Computed values

| crystal | case | theory | remark | minimum Si–Si bond length [angstrom] | longest Si–Si bond [angstrom] | distance from surface Si to the bonded Hf atom of the adsorbate [angstrom] |
|---|---|---|---|---|---|---|
| H-covered Si(100)-p(2×1) with all dimers doubly occupied (one H per dimer Si) | surface Si atom (bonded to 3 Si, and to Hf of the adsorbate; level with the adsorbate-free surface's top heavy atom) beside the adsorbed product of the step Si-H* + HfCl4 → Si-HfCl3* + HCl, coverage = 0.85/nm2 | r2SCAN+rVV10 | the product may have lower forms | 2.37 | 2.42 | 2.65 |